MACE-MPA-0+D3(BJ) (machine-learned potential) run on ordered Sn0.4Si0.6C in R3m, point defect Bi_Si (site 2 of 3), substituted fraction x = 1/9 finished: substitution energy E_sub = 3.25 eV
rev-vdW-DF2 run on ordered SnSe0.5Te0.5 in C2/m finished: average volume per atom = 29.4 Å3/atom
HSE06@PBE run on ordered Hf0.5Zr0.5O2(100) surface in Pmmn, thickness t = 7.2 Å finished: IP = 7.17 eV
HSE06 hybrid DFT run on In5GaS6, point defect Ge_In (site 2 of 3) in a sheet, substituted fraction x = 1/15 finished: calculated widest DOS gap near the Fermi level E_F = 2.098 eV, calculated energy separation between the highest filled and lowest empty states = 0.198 eV, largest local magnetic moment (spin contribution) = 0.125 μ_B
PBE+D4 run on ordered CdSe0.5S0.5 in P-4m2 finished: directionally averaged hole effective mass (harmonic mean) = 0.209 mₑ, VRH shear modulus G = 14.71 GPa, VRH-averaged elastic modulus E = 40.40 GPa, mixing energy relative to CdSe and CdS in the F-43m structure = 5.744 meV/atom, Poisson's ratio (Voigt–Reuss–Hill average) = 0.373, speed of sound (longitudinal, polycrystalline) = 3.769 km/s
PET-OMAD-S (machine-learned potential) run on La4P3N in Pm-3m finished: K_0 = 86 GPa
DFT-LDA run on TiSiC2 in R3m (remark: doubtful: it includes the strain energy of another functional's geometry) finished: heat of formation = -0.09 eV/atom
PET-OMat-S+D3(BJ) (machine-learned potential) run on LaAsI6 in R3 finished: average volume per atom = 41.1 Å3/atom